With revTPSS, we obtain for the Fe-Co-Au compound Fe₂Co₃Au₃ [P4̄m2] (remark: doubtful: it includes the strain energy of another functional's geometry) a formation energy per atom of 0.2 eV per atom.
Calculations on Ge1 S4 Sb2 [R3m] with DFT (LDA) yield a formation energy per atom of -0.4 eV per atom.
With DFT-PBE, we obtain for the molybdenum palladium nickel silicide Mo₂Pd₂NiSi₄ [P3m1] (remark: doubtful: it includes the strain energy of another functional's geometry) a formation energy per atom of 0.0 eV per atom.
With DFT-PBE, we obtain for the Ti-Ta-Nb-Co compound TiTaNb₂Co₈ [P3m1] (remark: doubtful: it includes the strain energy of another functional's geometry) a formation energy per atom of -0.2 eV per atom.
With DFT-r2SCAN, we obtain for Ti4MoCN4 [Imm2] (remark: doubtful: it includes the strain energy of another functional's geometry) a formation energy per atom of -1.4 eV per atom.
With DFT-PBEsol, we obtain for Ge1 Pd1 Pt1 Si1 [Pm] a formation energy per atom of -0.6 eV per atom.
With DFT-PBEsol, we obtain for F1 N1 Ni2 [P4̄m2] (remark: doubtful) a formation energy per atom of -0.5 eV per atom.
Calculations on C1 Ge1 Si2 [P3m1] with DFT-r2SCAN (remark: doubtful: it includes the strain energy of another functional's geometry) yield a formation energy per atom of 0.4 eV per atom.
Calculations on the tungsten hafnium tin selenide W₂HfSnSe₈ [C2/m] with DFT-PBE yield a formation energy per atom of -0.5 eV per atom.
With DFT-PBE, we obtain for ordered Ta₀.₅Nb₀.₅C [C2/m] (ordered C2/m structure) (remark: doubtful: it includes the strain energy of another functional's geometry) a formation energy per atom of -0.6 eV per atom.
With DFT-PBEsol, we obtain for the strontium titanium manganese oxide Sr₂TiMnO₆ [Fm3̄m] (remark: not the ground state) a formation energy per atom of -2.9 eV per atom.
With MS2, we obtain for the platinum nickel silicide PtNiSi₄ [R3̄m] (remark: doubtful: it includes the strain energy of another functional's geometry) a formation energy per atom of -0.2 eV per atom.